{"formula": "rhombohedral Cs₂K₂CdP₂(11-20) slab", "sg": "No. 166", "case": "5.8 Å film", "xc": "hybrid DFT (HSE06)", "γ_surf [J/m2]": 0.20}